[LAK on r2SCAN geometries] 3C-SiC (F-43m) with Te on 3.12% of the C sites (1.5×10²¹ cm⁻³), periodic array of neutral dopants, at the undoped r2SCAN lattice, no spin-orbit coupling (remark: not checked against measurements): ΔE_C on doping, lowest sublevel of the split edge = -0.963 eV, spectral weight (split conduction band edge, lowest level) = 31 %, shift with doping of the next-to-lowest level of the split conduction band minimum (CBM) = 0.014 eV, spectral weight of the second-lowest sublevel of the split CBM = 66 %
[LAK on r2SCAN geometries] N-substituted SiGe (F-43m, 1.56% N occupancy on the Si site, 3.7×10²⁰ cm⁻³), ordered alloy, periodic array of neutral dopants, at the undoped r2SCAN lattice, no spin-orbit coupling (remark: not checked against measurements): ΔE_C on doping, lowest sublevel of the split edge = 0.020 eV, spectral weight (split conduction band edge, lowest level) = 83 %, shift with doping of the next-to-lowest level of the split conduction band minimum (CBM) = 0.118 eV, spectral weight of the second-lowest sublevel of the split CBM = 11 %
[TASK on r2SCAN geometries] InGaZnO4 (R3m) with Ti on 25% of the In sites (3.1×10²¹ cm⁻³), crystal with Ga and Zn in separate layers, periodic array of neutral dopants, at the undoped r2SCAN lattice, no spin-orbit coupling (remark: not checked against measurements; dopant states pin the Fermi level, so the carrier count is an estimate): doping-induced conduction band edge shift ΔE_c for the lowest split level (majority spin) = 0.172 eV, majority-spin spectral weight of the lowest CBM sublevel = 73 %, 2nd-lowest majority-spin CBM sublevel shift (doped minus undoped) = 0.514 eV, spectral weight of the second-lowest level into which the conduction band edge splits (majority spin) = 22 %
[DFT (r2SCAN)] crystalline germanium (Fd-3m) doped to 1.4×10²¹ cm⁻³ with substitutional bismuth (3.12 atomic percent), periodic array of neutral dopants, at the undoped r2SCAN lattice, no spin-orbit coupling, conduction band edge taken at L (remark: not checked against measurements): ΔE_C on doping, lowest sublevel of the split edge = -0.312 eV, spectral weight (split conduction band edge, lowest level) = 23 %, shift with doping of the next-to-lowest level of the split conduction band minimum (CBM) = -0.060 eV, spectral weight of the second-lowest sublevel of the split CBM = 73 %
[DFT (r2SCAN)] β-phase Ga₂O₃ (C2/m) at a doping level of 3.2×10²¹ cm⁻³ (W substituting for 8.33% of the Ga atoms), periodic array of neutral dopants, site beside 6 O, at the undoped r2SCAN lattice, site symmetry m, no spin-orbit coupling (remark: not checked against measurements; dopant states pin the Fermi level, so the carrier count is an estimate): doping-induced conduction band edge shift ΔE_c for the lowest split level (majority spin) = -0.240 eV, majority-spin spectral weight of the lowest CBM sublevel = 19 %, 2nd-lowest majority-spin CBM sublevel shift (doped minus undoped) = 0.199 eV, spectral weight of the second-lowest level into which the conduction band edge splits (majority spin) = 72 %
[HSE06 on r2SCAN+rVV10 geometries] 2H-MoS2 (P63/mmc) with P on 6.25% of the S sites (2.3×10²¹ cm⁻³), bulk layered crystal, periodic array of neutral dopants, at the undoped r2SCAN+rVV10 lattice, no spin-orbit coupling (remark: not checked against measurements): ΔE_C on doping, lowest sublevel of the split edge = 0.053 eV, spectral weight (split conduction band edge, lowest level) = 81 %, shift with doping of the next-to-lowest level of the split conduction band minimum (CBM) = 0.096 eV, spectral weight of the second-lowest sublevel of the split CBM = 13 %
[TASK on r2SCAN geometries] Ge-doped 3C-SiC (F-43m, 4.5×10²⁰ cm⁻³, 0.926% of C sites substituted), periodic array of neutral dopants, at the undoped r2SCAN lattice, no spin-orbit coupling (remark: not checked against measurements): ΔE_C on doping, lowest sublevel of the split edge = -0.070 eV, spectral weight (split conduction band edge, lowest level) = 33 %, shift with doping of the next-to-lowest level of the split conduction band minimum (CBM) = 0.022 eV, spectral weight of the second-lowest sublevel of the split CBM = 66 %
[HSE06 on r2SCAN geometries] SiC (polytype 3C, space group F-43m, dopant N, C-site dopant occupancy 6.25%, concentration 3.0×10²¹ cm⁻³), periodic array of neutral dopants, at the undoped r2SCAN lattice, no spin-orbit coupling (remark: not checked against measurements): ΔE_C on doping, lowest sublevel of the split edge = -0.460 eV, spectral weight (split conduction band edge, lowest level) = 32 %, shift with doping of the next-to-lowest level of the split conduction band minimum (CBM) = -0.047 eV, spectral weight of the second-lowest sublevel of the split CBM = 67 %
[LAK on r2SCAN geometries] 3C-SiC (F-43m) with N on 1.56% of the Si sites (7.6×10²⁰ cm⁻³), periodic array of neutral dopants, at the undoped r2SCAN lattice, site symmetry 3m, no spin-orbit coupling (remark: not checked against measurements): doping-induced shift of the lowest sublevel of the split E_c (minority spin, ↓) = -0.053 eV, weight of the conduction band minimum (CBM) state in its lowest split level, minority spin = 23 %, minority-spin CB edge shift (doped − undoped), second-lowest split level = 0.070 eV, spectral weight of the next-to-lowest minority-spin level formed by the splitting of the bottom of the conduction band = 66 %, shift on doping of the third-lowest level into which the conduction band edge splits (minority spin) = 0.243 eV, spectral weight of the third-lowest level into which the conduction band edge splits (minority spin) = 8 %
[DFT (r2SCAN)] Al-doped 4H-SiC (P6₃mc, 1.56% of C sites substituted, 7.6×10²⁰ cm⁻³), periodic array of neutral dopants, site beside 4 Si (hexagonal), at the undoped r2SCAN lattice, site symmetry 3m, no spin-orbit coupling (remark: not checked against measurements; another form is close in energy, and other methods may prefer it): doping-induced shift of the lowest sublevel of the split E_c (minority spin, ↓) = -0.081 eV, weight of the conduction band minimum (CBM) state in its lowest split level, minority spin = 29 %, minority-spin CB edge shift (doped − undoped), second-lowest split level = 0.032 eV, spectral weight of the next-to-lowest minority-spin level formed by the splitting of the bottom of the conduction band = 66 %
[DFT (r2SCAN)] germanium-doped 4H-SiC (P6_3mc) containing 1.3×10²¹ cm⁻³ of substitutional Ge_C (2.78% of that sublattice), periodic array of neutral dopants, site beside 4 Si (quasi-cubic), at the undoped r2SCAN lattice, site symmetry 3m, no spin-orbit coupling (remark: not checked against measurements; another form is close in energy, and other methods may prefer it): ΔE_C on doping, lowest sublevel of the split edge = 0.001 eV, spectral weight (split conduction band edge, lowest level) = 84 %, shift with doping of the next-to-lowest level of the split conduction band minimum (CBM) = 0.119 eV, spectral weight of the second-lowest sublevel of the split CBM = 13 %
[TASK on r2SCAN geometries] c-Ge (Fd-3m) at a substitutional Sn doping level of 3.4×10²⁰ cm⁻³ (atomic fraction 0.781%), periodic array of neutral dopants, at the undoped r2SCAN lattice, no spin-orbit coupling, conduction band edge taken at L (remark: not checked against measurements): ΔE_C on doping, lowest sublevel of the split edge = -0.002 eV, spectral weight (split conduction band edge, lowest level) = 75 %, shift with doping of the next-to-lowest level of the split conduction band minimum (CBM) = 0.048 eV, spectral weight of the second-lowest sublevel of the split CBM = 22 %
[r2SCAN on r2SCAN+rVV10 geometries] 2H-MoS2 (P63/mmc) with Nb on 12.5% of the Mo sites (2.3×10²¹ cm⁻³), bulk layered crystal, periodic array of neutral dopants, at the undoped r2SCAN+rVV10 lattice, no spin-orbit coupling (remark: not checked against measurements): ΔE_C on doping, lowest sublevel of the split edge = 0.083 eV, spectral weight (split conduction band edge, lowest level) = 72 %, shift with doping of the next-to-lowest level of the split conduction band minimum (CBM) = 0.156 eV, spectral weight of the second-lowest sublevel of the split CBM = 18 %
[HSE06 on r2SCAN geometries] 4H-SiC (P63mc) with As on 2.08% of the C sites (1.0×10²¹ cm⁻³), periodic array of neutral dopants, site beside 4 Si (hexagonal), at the undoped r2SCAN lattice, site symmetry 3m, no spin-orbit coupling (remark: not checked against measurements; another form is close in energy, and other methods may prefer it): ΔE_C on doping, lowest sublevel of the split edge = -0.402 eV, spectral weight (split conduction band edge, lowest level) = 24 %, shift with doping of the next-to-lowest level of the split conduction band minimum (CBM) = -0.089 eV, spectral weight of the second-lowest sublevel of the split CBM = 8 %, doping-induced shift of the third-lowest CBM sublevel = -0.011 eV, spectral weight of the third-lowest level into which the conduction band edge splits = 66 %
[TASK on r2SCAN geometries] c-Ge (Fd-3m) at a substitutional N doping level of 3.4×10²⁰ cm⁻³ (atomic fraction 0.781%), periodic array of neutral dopants, at the undoped r2SCAN lattice, no spin-orbit coupling, conduction band edge taken at L (remark: not checked against measurements): ΔE_C on doping, lowest sublevel of the split edge = -0.045 eV, spectral weight (split conduction band edge, lowest level) = 78 %, shift with doping of the next-to-lowest level of the split conduction band minimum (CBM) = 0.223 eV, spectral weight of the second-lowest sublevel of the split CBM = 9 %
[LAK on r2SCAN geometries] β-Ga2O3 (C2/m) with Nb on 8.33% of the Ga sites (3.2×10²¹ cm⁻³), periodic array of neutral dopants, site beside 6 O, at the undoped r2SCAN lattice, site symmetry m, no spin-orbit coupling (remark: not checked against measurements; dopant states pin the Fermi level, so the carrier count is an estimate): doping-induced conduction band edge shift ΔE_c for the lowest split level (majority spin) = -0.043 eV, majority-spin spectral weight of the lowest CBM sublevel = 23 %, 2nd-lowest majority-spin CBM sublevel shift (doped minus undoped) = 0.293 eV, spectral weight of the second-lowest level into which the conduction band edge splits (majority spin) = 69 %
[TASK on r2SCAN geometries] ZnO (P63mc) with Ge on 6.25% of the Zn sites (2.6×10²¹ cm⁻³), periodic array of neutral dopants, at the undoped r2SCAN lattice, no spin-orbit coupling (remark: not checked against measurements; the conduction band edge is ill-defined): ΔE_C on doping, lowest sublevel of the split edge = -1.492 eV, spectral weight (split conduction band edge, lowest level) = 41 %, shift with doping of the next-to-lowest level of the split conduction band minimum (CBM) = 0.900 eV, spectral weight of the second-lowest sublevel of the split CBM = 52 %
[TASK on r2SCAN+rVV10 geometries] vanadium-doped 2H-MoSe₂ (P63/mmc) at a doping concentration of 2.0×10²¹ cm⁻³ (12.5% of Mo sites), bulk layered crystal, periodic array of neutral dopants, at the undoped r2SCAN+rVV10 lattice, no spin-orbit coupling (remark: not checked against measurements): doping-induced shift of the lowest sublevel of the split E_c (minority spin, ↓) = 0.095 eV, weight of the conduction band minimum (CBM) state in its lowest split level, minority spin = 75 %, minority-spin CB edge shift (doped − undoped), second-lowest split level = 0.229 eV, spectral weight of the next-to-lowest minority-spin level formed by the splitting of the bottom of the conduction band = 16 %
[HSE06 on r2SCAN geometries] c-Ge (Fd-3m) at a substitutional N doping level of 8.1×10²⁰ cm⁻³ (atomic fraction 1.85%), periodic array of neutral dopants, at the undoped r2SCAN lattice, no spin-orbit coupling, conduction band edge taken at L (remark: not checked against measurements; its carriers are neither clearly free nor bound; the conduction band edge is ill-defined): ΔE_C on doping, lowest sublevel of the split edge = -0.761 eV, spectral weight (split conduction band edge, lowest level) = 31 %, shift with doping of the next-to-lowest level of the split conduction band minimum (CBM) = 0.222 eV, spectral weight of the second-lowest sublevel of the split CBM = 66 %
[TASK on r2SCAN geometries] Ge-substituted GaAs (F-43m, 1.56% Ge occupancy on the Ga site, 3.4×10²⁰ cm⁻³), periodic array of neutral dopants, at the undoped r2SCAN lattice, no spin-orbit coupling (remark: not checked against measurements; the conduction band edge is ill-defined): ΔE_C on doping, lowest sublevel of the split edge = -0.214 eV, spectral weight (split conduction band edge, lowest level) = 49 %, shift with doping of the next-to-lowest level of the split conduction band minimum (CBM) = 0.102 eV, spectral weight of the second-lowest sublevel of the split CBM = 48 %
[LAK on r2SCAN geometries] SiC (polytype 3C, space group F-43m, dopant In, C-site dopant occupancy 3.12%, concentration 1.5×10²¹ cm⁻³), periodic array of neutral dopants, at the undoped r2SCAN lattice, no spin-orbit coupling (remark: not checked against measurements; the conduction band edge is ill-defined): doping-induced shift of the lowest sublevel of the split E_c (minority spin, ↓) = -0.362 eV, weight of the conduction band minimum (CBM) state in its lowest split level, minority spin = 29 %, minority-spin CB edge shift (doped − undoped), second-lowest split level = 0.172 eV, spectral weight of the next-to-lowest minority-spin level formed by the splitting of the bottom of the conduction band = 64 %
[HSE06 on r2SCAN+rVV10 geometries] Cl-substituted 2H-WS₂ (P63/mmc, 6.25% of the S sublattice, 2.3×10²¹ dopants/cm³), bulk layered crystal, periodic array of neutral dopants, at the undoped r2SCAN+rVV10 lattice, no spin-orbit coupling (remark: not checked against measurements): ΔE_C on doping, lowest sublevel of the split edge = -0.608 eV, spectral weight (split conduction band edge, lowest level) = 20 %, shift with doping of the next-to-lowest level of the split conduction band minimum (CBM) = -0.322 eV, spectral weight of the second-lowest sublevel of the split CBM = 29 %, doping-induced shift of the third-lowest CBM sublevel = -0.131 eV, spectral weight of the third-lowest level into which the conduction band edge splits = 29 %
[TASK on r2SCAN+rVV10 geometries] vanadium-doped 2H-WS₂ (P63/mmc) at a doping concentration of 2.3×10²¹ cm⁻³ (12.5% of W sites), bulk layered crystal, periodic array of neutral dopants, at the undoped r2SCAN+rVV10 lattice, no spin-orbit coupling (remark: not checked against measurements): doping-induced conduction band edge shift ΔE_c for the lowest split level (majority spin) = -0.035 eV, majority-spin spectral weight of the lowest CBM sublevel = 9 %, 2nd-lowest majority-spin CBM sublevel shift (doped minus undoped) = 0.086 eV, spectral weight of the second-lowest level into which the conduction band edge splits (majority spin) = 85 %
[LAK on r2SCAN geometries] Bi-doped 3C-SiC (F-43m, 4.5×10²⁰ cm⁻³, 0.926% of C sites substituted), periodic array of neutral dopants, at the undoped r2SCAN lattice, no spin-orbit coupling (remark: not checked against measurements): ΔE_C on doping, lowest sublevel of the split edge = -0.297 eV, spectral weight (split conduction band edge, lowest level) = 31 %, shift with doping of the next-to-lowest level of the split conduction band minimum (CBM) = 0.023 eV, spectral weight of the second-lowest sublevel of the split CBM = 66 %